DFT results

sodium silver bromide NaAgBr2 [R-3m]
functional: DFT-r2SCAN
enthalpy of formation: -1.21 eV/atom

Ir-Rh-Co compound Ir2RhCo2 [Cmcm]
functional: PET-OMat-S (machine-learned potential)
enthalpy of formation: 0.03 eV/atom